DFT results

| formula | case | method | remark | intrinsic-atomic-orbital (IAO) charge of Al (ground state) [e] |
|---|---|---|---|---|
| a-Al₂O₃/a-InGaZnO₄ stack | Al atom (bonded to 4 O at 1.76 to 1.83 Å; 2.7 Å from the defect's centre; 1.7 Å into the amorphous Al2O3 from the interface) at an O vacancy with added N (charge +4; spin moment 1 μB; 0.4 Å into the amorphous Al2O3 from the interface) in a stack | DFT-HSE06 | one small model of the interface; includes a wider rearrangement of the stack; an unsure alignment; atoms move off their sites; the passivant doesn't stay bonded at the defect | 1.39 |
| a-Al₂O₃/a-In₃GaZn₂O₈ stack | Al atom (bonded to 4 O at 1.75 to 1.91 Å and 1 F at 1.87 Å; bonded to the added F; 2.2 Å into the amorphous Al2O3 from the interface) at an O vacancy with added F (charge +1; 1.8 Å into the amorphous Al2O3 from the interface) in a stack | DFT-HSE06 | one small model of the interface; includes a wider rearrangement of the stack | 1.35 |